Relaxed structures from a DFT study of a Ga dangling bond (backed by two Sb and one O) near the interface of Al2O3 on Ga-terminated GaSb(001)

They can include metastable forms and reference structures, such as a clean host or a free molecule. Learned potentials proposed many of the starting structures, and made any amorphous part.

A reaction's end (Al62Ga48H3O105Sb40, net moment 1 μB), relaxed in r2SCAN:
258
Lattice="12.2634 0 0 0 12.2634 0 -0.6517 0.1208 28.6474" pbc="T T T"
Ga 2.501 0 0.007
Ga 0.905 3.019 0.018
O 9.068 8.473 0.038
Ga 2.761 6.554 0.333
Ga 5.932 2.779 0.367
Ga 0.248 8.503 0.365
Ga 7.207 9.104 0.403
Ga 8.486 6.596 0.502
H 7.172 7.515 1.093
Sb 10.753 1.874 1.4
Sb 4.571 7.969 1.66
Sb 7.967 11.13 1.742
Sb 4.225 1.376 1.753
Sb 7.433 4.477 1.82
Sb 1.356 10.572 1.76
Sb 1.625 4.715 1.876
Sb 10.676 7.379 1.924
Ga 11.968 12.244 3.066
Ga 9.188 3.084 3.24
Ga 5.816 6.171 3.206
Ga 6.024 12.179 3.193
Ga 3.009 9.208 3.343
Ga 9.163 9.236 3.253
Ga 3.024 3.054 3.395
Ga -0.063 6 3.492
Sb 1.308 1.505 4.71
Sb 7.566 1.523 4.709
Sb 7.523 7.654 4.71
Sb 10.627 10.759 4.821
Sb 10.606 4.529 4.944
Sb 4.509 4.623 4.888
Sb 1.487 7.659 4.858
Sb 4.512 10.749 4.852
Ga 2.922 0.038 6.279
Ga 6.099 3.062 6.289
Ga 9.038 6.177 6.32
Ga -0.061 9.235 6.304
Ga 6.043 9.163 6.346
Ga 9.054 12.279 6.314
Ga -0.117 2.986 6.42
Ga 2.958 6.121 6.411
Sb 4.497 1.572 7.79
Sb 10.645 7.706 7.796
Sb 1.425 10.769 7.847
Sb 10.576 1.49 7.931
Sb 1.418 4.588 7.914
Sb 7.56 4.589 7.86
Sb 4.491 7.644 7.919
Sb 7.562 10.74 7.872
Ga 6.008 0.05 9.354
Ga 3.009 3.062 9.393
Ga 9.075 3.095 9.432
Ga 5.999 6.046 9.415
Ga -0.139 6.176 9.382
Ga 2.902 9.204 9.372
Ga 9.165 9.231 9.355
Ga -0.098 12.255 9.43
Sb 7.652 7.598 10.762
Sb 4.443 10.769 10.813
Sb 1.446 1.563 10.91
Sb 10.621 4.644 10.929
Sb 7.503 1.591 10.974
Sb 4.471 4.551 11.023
Sb 1.339 7.732 10.962
Sb 10.653 10.736 10.991
Ga 6.088 9.184 12.082
Ga 9.125 0.084 12.432
Ga -0.011 3.194 12.42
Ga 2.859 6.147 12.424
Ga 2.937 12.253 12.422
Ga 9.077 6.155 12.469
Ga 5.985 3.038 12.678
Ga -0.172 9.209 12.65
Sb 4.705 7.615 13.611
Sb 7.514 10.661 13.679
Sb 10.693 1.664 13.926
Sb 1.458 4.64 14.056
Sb 7.638 4.657 14.117
Sb 1.443 10.82 14.087
Sb 4.399 1.337 14.156
Sb 10.414 7.692 14.203
Ga 3.433 9.326 15.062
Ga 5.764 11.642 15.338
Ga 11.875 5.905 15.471
Ga 8.454 9.033 15.48
Ga -0.028 0.318 15.557
Ga 9.473 3.348 15.57
Ga 6.261 6.438 15.555
H 2.524 3.777 15.86
O 2.399 7.925 16.019
O 4.849 10.108 16.09
O 6.926 8.156 16.242
O 5.919 2.896 16.34
O 10.801 4.572 16.303
O 4.47 5.67 16.309
Ga 2.887 1.387 16.412
O -0.358 9.441 16.407
O 6.973 0.074 16.621
O 1.076 1.215 16.743
O 2.816 3.384 16.742
Al 0.875 8.336 16.833
O 8.993 10.226 16.926
O 8.749 2.337 16.971
Al 3.406 6.838 17.023
Al 7.044 1.802 17.087
Al 5.382 4.329 17.116
O 11.204 12.15 17.109
O 0.359 6.677 17.164
Al 10.745 10.457 17.187
O 6.717 5.497 17.322
H 2.094 3.649 17.383
Al 5.783 8.981 17.394
O 11.258 2.458 17.894
Al 11.481 4.154 17.88
O 4.242 8.19 17.861
Al 7.829 11.237 17.904
O 6.205 10.508 18.272
Al 0.075 0.955 18.404
O 1.567 8.921 18.389
Al 9.725 1.694 18.465
O 0.961 4.235 18.453
O 9.092 6.862 18.513
O 2.738 6.166 18.556
Al 7.464 6.401 18.614
O 8.536 0.327 18.745
O 4.584 3.84 18.668
O 6.445 1.842 18.759
Al 0.807 6.06 18.851
O 6.551 7.928 18.887
O 11.091 10.099 18.892
O 1.088 11.698 18.883
O 4.063 0.492 18.951
O 11.264 5.428 19.079
Al 3.179 8.759 19.132
Al 4.799 2.122 19.234
Al 0.553 10.108 19.216
O 1.539 1.722 19.421
Al 5.147 11.312 19.485
Al 3.691 5.04 19.588
O 3.542 10.409 19.643
Al 2.461 0.171 19.73
O 8.856 2.675 19.706
O 8.302 10.079 19.716
O 10.997 1.024 19.77
Al 10.203 6.619 19.768
Al 1.15 3.314 19.988
Al 7.62 1.268 20.109
O 7.406 5.401 20.133
Al 6.982 8.999 20.187
Al 9.941 9.874 20.165
O 0.781 6.974 20.331
O 6.149 0.134 20.645
O 2.586 4.164 20.644
O 10.178 8.218 20.605
O 4.748 5.932 20.691
O 5.686 10.024 20.803
O 4.207 2.206 20.901
O 3.286 8.267 20.894
O 0.795 9.703 20.871
Al 8.057 3.872 20.956
O -0.083 3.538 21.2
Al 10.29 1.801 21.255
O 6.891 2.587 21.252
O 2.678 11.775 21.439
O 8.841 0.687 21.462
O 10.384 6.049 21.565
Al 6.459 6.12 21.554
Al 3.425 10.092 21.603
O 7.132 7.881 21.673
Al 1.318 7.976 21.665
O 10.493 10.584 21.75
O 9.551 3.441 21.875
Al 3.839 6.867 21.898
Al 5.528 1.902 22.019
Al 10.927 4.472 22.006
Al 3.044 3.123 22.079
Al 6.178 11.289 22.082
O 1.774 1.852 22.236
Al 10.516 7.671 22.227
Al -0.088 10.175 22.315
O 7.306 4.867 22.49
Al 9.194 11.605 22.479
O 7.762 10.517 22.584
O 11.366 1.571 22.718
O 2.295 6.633 22.691
O -0.217 8.371 22.723
O 2.208 9.325 22.834
Al 1.987 0.265 22.862
O 4.674 10.63 22.904
O 5.181 6.552 23.01
O 6.151 0.642 23.121
Al 0.444 2.839 23.089
Al 7.676 8.799 23.144
O 4.5 2.877 23.207
O 1.958 3.959 23.288
O 0.509 11.56 23.302
O 9.278 7.997 23.466
O 11.606 4.268 23.59
O 9.866 12.123 23.983
O 3.294 0.483 24.099
Al 7.818 4.405 24.068
Al 2.076 5.507 24.107
Al 11.589 0.468 24.175
Al 1.942 9.116 24.544
Al 4.237 11.27 24.464
Al 6.945 1.273 24.601
O 8.068 2.707 24.616
O 9.191 5.328 24.623
Al 5.086 5.88 24.628
Al 3.996 2.05 24.667
O 6.903 9.011 24.697
O 0.517 1.794 24.765
Al 9.489 7.007 24.974
O 3.57 5.129 25.069
O 6.457 4.899 25.155
Al 11.337 4.966 25.195
O 2.973 10.343 25.209
O 7.625 12.083 25.203
O 0.805 5.601 25.31
O 2.321 7.572 25.308
O 0.392 9.124 25.416
O 5.456 1.619 25.554
O 11.076 6.781 25.594
Al 9.405 11.993 25.746
O 5.14 7.217 25.768
Al 7 10.463 25.841
O 5.354 11.302 25.832
O 11.286 11.815 25.827
O 2.993 2.644 25.93
Al 0.517 7.295 26.043
Al 9.18 2.936 26.14
O 10.74 3.682 26.225
O 8.614 7.824 26.189
Al 1.28 2.323 26.285
Al 6.766 7.793 26.316
Al -0.145 10.439 26.511
O 8.748 10.511 26.494
Al 3.584 7.488 26.582
O 9.19 1.25 26.72
Al 3.17 4.365 26.754
Al 5.164 0.479 26.948
Al 6.563 4.641 26.972
Al 3.001 10.494 26.989
O 6.412 9.297 27.173
O 7.889 3.478 27.267
O 1.395 3.855 27.255
Al 9.283 9.075 27.288
O 1.324 10.957 27.319
O 4.926 3.992 27.441
O 6.966 6.311 27.45
O 3.103 6.038 27.505
O 3.469 8.936 27.483
O 10.998 9.452 27.518
O 3.611 12.099 27.548
O 0.832 1.471 27.807
O 0.688 7.471 27.878
O 6.226 1.297 28.125
Ga 8.104 1.645 28.285

A reaction's end (Al62Ga48H3O105Sb40, net moment 1 μB), relaxed in r2SCAN:
258
Lattice="12.2634 0 0 0 12.2634 0 -0.6517 0.1208 28.6474" pbc="T T T"
O 9.068 8.493 0.042
Ga 2.751 6.541 0.336
Ga 5.933 2.773 0.356
Ga 0.244 8.508 0.363
Ga 7.209 9.119 0.403
Ga 8.484 6.608 0.499
H 7.176 7.525 1.097
Sb 10.737 1.859 1.386
Sb 4.225 1.371 1.747
Sb 4.57 7.959 1.656
Sb 7.435 4.476 1.812
Sb 1.361 10.574 1.75
Sb 7.963 11.133 1.758
Sb 1.606 4.698 1.861
Sb 10.67 7.384 1.922
Ga 11.962 12.234 3.053
Ga 9.183 3.075 3.228
Ga 5.816 6.161 3.2
Ga 6.014 12.176 3.198
Ga 3.007 9.203 3.333
Ga 9.155 9.232 3.256
Ga 3.014 3.047 3.381
Ga -0.071 5.992 3.482
Sb 1.299 1.497 4.703
Sb 7.564 1.52 4.709
Sb 7.521 7.643 4.711
Sb 1.485 7.651 4.848
Sb 10.626 10.752 4.82
Sb 10.603 4.518 4.936
Sb 4.503 4.613 4.878
Sb 4.507 10.738 4.853
Ga 2.918 0.034 6.27
Ga 6.094 3.057 6.283
Ga 9.041 6.167 6.314
Ga -0.059 9.228 6.297
Ga 6.042 9.152 6.346
Ga 9.054 12.273 6.31
Ga -0.127 2.972 6.417
Ga 2.958 6.114 6.4
Sb 4.499 1.561 7.787
Sb 10.651 7.696 7.792
Sb 1.421 10.768 7.842
Sb 10.565 1.483 7.941
Sb 1.42 4.574 7.902
Sb 7.558 4.583 7.854
Sb 4.489 7.63 7.92
Sb 7.562 10.734 7.869
Ga 9.169 9.224 9.344
Ga 6.011 0.043 9.354
Ga 3.007 3.049 9.382
Ga 9.054 3.085 9.44
Ga 6.008 6.039 9.414
Ga -0.132 6.156 9.368
Ga 2.905 9.206 9.358
Ga -0.102 12.247 9.433
Sb 7.66 7.593 10.757
Sb 4.445 10.762 10.81
Sb 1.463 1.547 10.915
Sb 10.625 4.634 10.92
Sb 1.343 7.72 10.945
Sb 7.484 1.585 10.998
Sb 4.498 4.505 11.019
Sb 10.653 10.721 10.991
Ga 6.109 9.193 12.074
Ga 9.137 0.091 12.43
Ga -0.031 3.151 12.408
Ga 2.966 6.188 12.362
Ga 2.938 12.225 12.433
Ga 9.068 6.13 12.457
Ga -0.163 9.19 12.64
Ga 5.972 3.012 12.745
Sb 4.743 7.633 13.628
Sb 7.492 10.704 13.672
Sb 10.706 1.644 13.949
Sb 1.301 4.865 13.941
Sb 7.645 4.647 14.122
Sb 1.443 10.782 14.084
Sb 4.377 1.28 14.211
Sb 10.377 7.714 14.18
Ga 3.436 9.312 15.083
H 1.985 3.437 15.351
Ga 5.759 11.62 15.39
Ga 8.448 9.09 15.468
Ga -0.009 0.263 15.562
Ga 9.479 3.344 15.575
Ga 11.772 5.992 15.563
Ga 6.311 6.463 15.558
Ga 2.564 2.053 15.985
O 2.427 7.899 16.036
O 4.836 10.101 16.109
O 6.932 8.205 16.217
O 6.032 2.984 16.326
O 10.817 4.564 16.316
O 4.517 5.647 16.343
O -0.333 9.421 16.387
O 7.003 0.069 16.596
O 1.141 1.133 16.703
Al 0.909 8.339 16.851
O 9.019 10.239 16.917
O 8.766 2.321 16.95
Al 3.451 6.822 17.042
Al 7.053 1.797 17.09
O 11.238 12.122 17.112
Al 5.533 4.393 17.182
O 0.352 6.692 17.182
Al 10.774 10.431 17.19
O 6.851 5.587 17.265
Al 5.81 8.987 17.42
O 3.361 2.567 17.608
O 11.271 2.436 17.863
H 2.689 3.2 17.915
Al 11.532 4.127 17.88
O 4.284 8.172 17.879
Al 7.85 11.234 17.926
O 6.215 10.529 18.263
Al 0.074 0.951 18.407
O 1.003 4.24 18.442
O 1.598 8.918 18.397
Al 9.708 1.727 18.471
O 9.181 6.917 18.51
O 2.756 6.223 18.598
Al 7.555 6.448 18.612
O 8.493 0.373 18.731
O 6.323 1.801 18.706
O 4.853 4.073 18.786
O 4.034 0.38 18.935
Al 0.825 6.044 18.861
O 6.621 7.959 18.872
O 11.135 10.07 18.887
O 1.091 11.707 18.897
Al 4.601 2.152 18.978
O 11.276 5.389 19.082
Al 3.198 8.687 19.164
Al 0.596 10.111 19.227
O 1.45 1.733 19.464
Al 5.128 11.302 19.498
O 8.766 2.725 19.632
Al 3.773 5.12 19.63
Al 2.445 0.24 19.731
O 8.363 10.114 19.667
O 3.583 10.308 19.719
O 10.95 1.05 19.763
Al 10.273 6.631 19.781
Al 1.156 3.354 19.992
Al 7.55 1.321 20.061
O 7.445 5.452 20.123
Al 7.061 9.02 20.18
Al 9.987 9.883 20.168
O 0.722 6.97 20.332
O 2.614 4.209 20.614
O 10.17 8.23 20.635
O 6.082 0.184 20.686
O 4.78 6.032 20.749
O 4.137 2.191 20.752
O 5.799 10.05 20.779
Al 8.032 3.882 20.927
O 3.215 8.234 20.942
O 0.803 9.69 20.88
O 6.866 2.6 21.24
O -0.049 3.577 21.224
Al 10.273 1.781 21.271
O 8.815 0.696 21.444
O 2.622 11.783 21.423
Al 6.489 6.162 21.549
O 10.394 6.053 21.573
Al 3.316 10.099 21.598
Al 1.304 7.95 21.671
O 7.178 7.901 21.671
Al 5.482 1.782 21.844
O 9.555 3.434 21.812
O 10.515 10.605 21.751
Al 3.058 3.106 22.012
Al 10.922 4.47 22.003
Al 3.853 6.905 21.973
Al 6.174 11.272 22.079
O 1.767 1.857 22.215
Al 10.504 7.668 22.248
Al -0.068 10.163 22.335
O 7.312 4.889 22.476
Al 9.194 11.619 22.465
O 7.776 10.521 22.596
O 11.364 1.579 22.708
O 2.291 6.636 22.725
O -0.227 8.36 22.733
Al 1.962 0.277 22.855
O 2.145 9.345 22.859
O 4.632 10.602 22.853
O 6.112 0.611 23.105
O 4.493 2.803 23.099
Al 0.453 2.852 23.062
O 5.208 6.616 23.062
Al 7.686 8.808 23.156
O 1.978 3.95 23.264
O 0.496 11.568 23.313
O 9.276 7.989 23.493
O 11.595 4.263 23.594
O 9.856 12.148 23.974
O 3.274 0.47 24.084
Al 7.795 4.413 24.057
Al 2.077 5.478 24.1
Al 11.583 0.478 24.17
Al 4.23 11.263 24.422
Al 6.925 1.283 24.546
Al 3.992 2.049 24.598
O 8.06 2.715 24.595
O 9.169 5.317 24.645
Al 1.925 9.121 24.568
O 0.52 1.798 24.75
Al 5.085 5.909 24.653
O 6.899 9.021 24.704
Al 9.483 6.995 24.996
O 3.575 5.136 25.065
O 6.447 4.909 25.158
Al 11.351 4.959 25.2
O 2.983 10.336 25.207
O 7.612 12.114 25.205
O 0.812 5.597 25.308
O 2.311 7.59 25.346
O 0.372 9.127 25.427
O 5.447 1.642 25.514
O 11.076 6.766 25.608
Al 9.394 12.014 25.734
O 5.134 7.232 25.806
Al 6.993 10.487 25.832
O 5.342 11.312 25.801
O 11.276 11.824 25.822
O 3.006 2.651 25.885
Al 0.517 7.292 26.048
Al 9.178 2.954 26.111
O 10.748 3.684 26.237
O 8.615 7.836 26.2
Al 1.301 2.318 26.259
Al 6.765 7.815 26.321
Al -0.153 10.453 26.511
O 8.742 10.531 26.485
Al 3.577 7.505 26.61
O 9.197 1.273 26.707
Al 3.179 4.364 26.741
Al 5.157 0.504 26.901
Al 6.563 4.652 26.969
Al 3.013 10.509 26.98
O 1.413 3.846 27.241
O 6.411 9.323 27.177
O 7.891 3.49 27.255
Al 9.277 9.098 27.288
O 1.328 10.966 27.308
O 4.927 3.997 27.441
O 3.101 6.037 27.511
O 6.97 6.321 27.452
O 3.47 8.958 27.51
O 10.992 9.472 27.529
O 3.613 12.119 27.532
O 0.834 1.471 27.784
O 0.68 7.468 27.887
O 6.221 1.306 28.098
Ga 8.096 1.674 28.248
Ga 1.852 0.126 28.634
Ga 0.239 3.138 28.626

A reaction's end (Al62Ga48H3O105Sb40, net moment 1 μB), relaxed in r2SCAN:
258
Lattice="12.2634 0 0 0 12.2634 0 -0.6517 0.1208 28.6474" pbc="T T T"
Ga 2.502 0.004 0.004
Ga 0.907 3.018 0.016
O 9.057 8.482 0.046
Ga 2.755 6.546 0.332
Ga 5.931 2.773 0.361
Ga 0.244 8.502 0.367
Ga 7.194 9.106 0.415
Ga 8.483 6.599 0.505
H 7.182 7.51 1.115
Sb 10.752 1.858 1.398
Sb 4.233 1.361 1.75
Sb 4.578 7.949 1.659
Sb 7.442 4.463 1.815
Sb 1.365 10.561 1.757
Sb 7.971 11.123 1.755
Sb 1.635 4.701 1.881
Sb 10.678 7.366 1.921
Ga 11.971 12.222 3.063
Ga 9.188 3.062 3.24
Ga 5.827 6.148 3.204
Ga 6.024 12.162 3.201
Ga 3.012 9.188 3.341
Ga 9.164 9.217 3.253
Ga 3.031 3.027 3.394
Ga -0.063 5.981 3.487
Sb 1.318 1.473 4.708
Sb 7.569 1.502 4.715
Sb 7.536 7.624 4.711
Sb 10.637 10.73 4.821
Sb 10.615 4.501 4.941
Sb 4.522 4.591 4.884
Sb 1.493 7.633 4.857
Sb 4.518 10.72 4.855
Ga 6.108 3.036 6.302
Ga 9.049 6.144 6.321
Ga 6.047 9.123 6.343
Ga -0.055 9.206 6.309
Ga 9.061 12.249 6.307
Ga 2.919 12.256 6.283
Ga -0.109 2.95 6.411
Ga 2.963 6.079 6.4
Sb 4.495 1.534 7.786
Sb 10.659 7.667 7.804
Sb 10.59 1.453 7.922
Sb 1.424 4.549 7.909
Sb 7.583 4.556 7.872
Sb 4.503 7.585 7.91
Sb 1.435 10.718 7.868
Sb 7.572 10.701 7.86
Ga 6.011 12.268 9.332
Ga 3.002 3.015 9.392
Ga 9.1 3.051 9.434
Ga 6.007 6 9.421
Ga -0.125 6.13 9.388
Ga 2.894 9.098 9.372
Ga 9.168 9.193 9.351
Ga -0.102 12.214 9.426
Sb 7.662 7.557 10.767
Sb 4.457 10.68 10.762
Sb 1.44 1.518 10.916
Sb 7.515 1.543 10.945
Sb 4.496 4.472 11.025
Sb 10.649 4.6 10.951
Sb 1.368 7.617 11.019
Sb 10.665 10.681 10.989
Ga 6.097 9.139 12.086
Ga 2.927 12.132 12.335
Ga 9.116 12.299 12.4
Ga -0.012 3.128 12.468
Ga 2.898 5.996 12.496
Ga 9.089 6.116 12.465
Ga -0.153 9.148 12.638
Ga 5.987 2.942 12.667
Sb 4.685 7.589 13.624
Sb 7.484 10.663 13.679
Sb 10.633 1.618 13.926
Sb 4.353 1.229 14.051
Sb 7.618 4.629 14.095
Sb 1.424 10.781 14.069
Sb 1.454 4.505 14.239
Sb 10.418 7.673 14.195
Ga 3.411 9.308 15.069
Ga 2.18 2.106 15.427
Ga 5.724 11.617 15.352
Ga -0.086 0.255 15.532
Ga 11.837 5.907 15.53
Ga 6.293 6.479 15.511
Ga 8.453 9.048 15.47
Ga 9.454 3.354 15.567
O 2.397 7.899 16.042
O 4.827 10.087 16.099
O 6.924 8.178 16.239
O 10.75 4.585 16.335
O 5.84 2.948 16.423
O 4.534 5.675 16.42
O -0.363 9.436 16.406
O 6.933 0.086 16.611
O 1.047 1.233 16.63
H 4.388 2.68 16.602
Al 0.87 8.337 16.848
O 3.401 2.55 16.948
O 8.985 10.243 16.92
O 8.7 2.359 16.957
Al 7.017 1.794 17.108
Al 3.421 6.847 17.058
O 11.199 12.135 17.117
Al 5.564 4.46 17.243
O 0.321 6.694 17.193
Al 10.737 10.443 17.195
H 3.073 3.371 17.342
O 6.904 5.557 17.305
Al 5.786 8.992 17.407
O 11.231 2.46 17.851
Al 11.483 4.153 17.891
O 4.254 8.197 17.89
Al 7.825 11.241 17.918
Al 0.071 0.984 18.35
O 6.193 10.532 18.267
O 0.958 4.259 18.447
O 1.57 8.939 18.391
Al 9.696 1.73 18.465
O 2.721 6.212 18.592
Al 7.564 6.481 18.631
O 9.174 6.991 18.557
O 8.484 0.376 18.727
O 4.622 3.946 18.696
O 6.377 1.868 18.756
O 1.078 11.721 18.843
O 4.046 0.468 18.936
Al 0.787 6.054 18.86
O 6.586 7.962 18.882
O 11.096 10.093 18.896
O 11.234 5.404 19.105
Al 3.173 8.758 19.147
Al 4.704 2.133 19.165
Al 0.558 10.133 19.21
O 1.508 1.744 19.401
Al 5.131 11.328 19.495
Al 3.687 5.103 19.625
Al 2.438 0.211 19.694
O 8.79 2.725 19.658
O 8.324 10.126 19.688
O 3.547 10.394 19.68
O 10.969 1.064 19.752
Al 10.281 6.677 19.808
Al 1.15 3.341 19.965
Al 7.586 1.318 20.103
O 7.425 5.452 20.123
Al 7.018 9.032 20.185
Al 9.953 9.906 20.18
O 0.699 7.002 20.326
O 2.581 4.196 20.641
O 6.105 0.188 20.673
O 4.754 5.991 20.71
O 10.166 8.266 20.669
O 5.739 10.06 20.786
O 4.174 2.225 20.853
Al 8.05 3.9 20.941
O 3.238 8.273 20.909
O 0.793 9.727 20.868
O -0.064 3.557 21.204
Al 10.298 1.809 21.259
O 6.879 2.62 21.26
O 8.83 0.718 21.447
O 2.626 11.806 21.414
O 10.407 6.082 21.594
Al 6.471 6.161 21.552
Al 3.343 10.126 21.599
O 7.147 7.913 21.674
Al 1.296 7.985 21.661
O 9.563 3.458 21.827
O 10.501 10.639 21.753
Al 3.839 6.908 21.929
Al 5.508 1.862 21.955
Al 10.936 4.49 21.99
Al 3.039 3.138 22.065
Al 6.167 11.297 22.082
O 1.766 1.875 22.23
Al 10.51 7.696 22.273
Al -0.085 10.199 22.32
O 7.314 4.901 22.481
Al 9.187 11.643 22.478
O 7.765 10.54 22.587
O 11.365 1.584 22.713
O 2.282 6.651 22.691
O -0.22 8.401 22.739
O 2.17 9.354 22.842
Al 1.967 0.29 22.855
O 4.636 10.64 22.868
O 5.187 6.594 23.027
O 6.135 0.639 23.12
Al 0.442 2.861 23.078
O 4.492 2.857 23.168
Al 7.676 8.824 23.155
O 1.958 3.978 23.284
O 0.499 11.582 23.312
O 9.268 8.014 23.499
O 11.594 4.277 23.585
O 9.849 12.164 23.986
O 3.279 0.487 24.088
Al 7.801 4.42 24.063
Al 2.071 5.52 24.108
Al 11.58 0.488 24.179
Al 4.222 11.273 24.443
Al 6.931 1.287 24.588
Al 3.988 2.056 24.643
O 8.057 2.721 24.605
O 9.173 5.333 24.635
Al 5.081 5.904 24.636
Al 1.921 9.125 24.551
O 6.891 9.032 24.701
O 0.509 1.81 24.762
Al 9.472 7.009 24.996
O 3.568 5.144 25.064
O 6.446 4.913 25.155
Al 11.332 4.971 25.191
O 2.967 10.344 25.206
O 7.611 12.106 25.216
O 0.797 5.608 25.309
O 2.31 7.58 25.306
O 0.379 9.128 25.43
O 5.444 1.635 25.542
O 11.066 6.785 25.597
Al 9.393 12.01 25.747
O 5.131 7.235 25.78
Al 6.989 10.481 25.845
O 5.34 11.311 25.812
O 11.274 11.82 25.824
O 2.99 2.656 25.909
Al 0.506 7.299 26.048
Al 9.172 2.952 26.129
O 10.735 3.691 26.222
O 8.6 7.836 26.203
Al 1.281 2.33 26.279
Al 6.754 7.81 26.329
Al -0.157 10.449 26.517
O 8.74 10.525 26.494
Al 3.57 7.5 26.586
O 9.191 1.27 26.716
Al 3.169 4.37 26.747
Al 5.157 0.49 26.929
Al 6.554 4.651 26.972
Al 2.996 10.504 26.983
O 6.401 9.316 27.183
O 7.882 3.489 27.26
O 1.397 3.858 27.254
Al 9.271 9.092 27.298
O 1.318 10.969 27.314
O 4.919 3.997 27.441
O 3.096 6.043 27.5
O 6.953 6.321 27.456
O 3.453 8.947 27.49
O 10.988 9.464 27.529
O 3.608 12.108 27.539
O 0.834 1.475 27.802
O 0.68 7.468 27.881
O 6.224 1.298 28.112
Ga 8.1 1.658 28.274
